## half-Heusler LuPtSb (F-43m), (110) surface, 9.1 Å film
PBEsol results
remark: doubtful
workfunction: 3.75 eV

## HfTiInAl (I4/mmm)
vdW-DF2 results
ΔEf: -0.17 eV per atom